Calculated properties

DFT (r2SCAN) gives Sr15Co2Sc2Ti6O35 (space group #2) an energy of formation of -3.1 eV per atom. r2SCAN+rVV10 gives RaLa2SnOS (space group P4/nmm) an energy of formation of -2.2 eV per atom. In the lab, CsSeH (Pm-3m) shows a formation enthalpy of -36.7 kcal/mol (298 K). hybrid DFT (HSE06) predicts that cesium hydroselenide (space group #11) has an energy of formation of -0.8 eV per atom. DFT (r2SCAN) predicts that SrAl2Si3S10 (space group #124) has an energy of formation of -1.1 eV per atom. DFT (r2SCAN) predicts that Ba8As3Te3 (space group #146) has an energy of formation of -1.6 eV per atom. hybrid DFT (HSE06) gives Cu2ZnSiTe4 (space group #31) an energy of formation of -0.3 eV per atom. r2SCAN+rVV10 predicts that CaGeSi (space group #166) has an energy of formation of -0.5 eV per atom. r2SCANh gives RbZr2N3 (space group #164) an energy of formation of -1.5 eV per atom. hybrid DFT (HSE06) gives Cs8K4SiTe3F10 (space group #139) an energy of formation of -2.4 eV per atom. r2SCAN+rVV10 predicts that Al7Cr3Te14 (space group P-3) has an energy of formation of -0.5 eV per atom. DFT (r2SCAN) predicts that Y5Ge3C (space group #193) has an energy of formation of -0.9 eV per atom. hybrid DFT (HSE06) gives Bi7Ni4AsO24 (space group P2/c) an energy of formation of -0.9 eV per atom. DFT (r2SCAN) predicts that Cu5Si (space group P21) has an energy of formation of -0.1 eV per atom. r2SCAN+rVV10 gives CsNaSiAs2 (space group #12) an energy of formation of -0.5 eV per atom. DFT (r2SCAN) gives SrLaAlTiO6 (space group #216) an energy of formation of -3.5 eV per atom. DFT (r2SCAN) predicts that Y4Ga2N (space group #139) has an energy of formation of -0.9 eV per atom.